Rb2CoTiS4 (Fddd) / r2SCAN+rVV10 / closest Ti–S contact distance: 2.26 Å / closest Co–S contact distance: 2.28 Å / closest Rb–S contact distance: 3.47 Å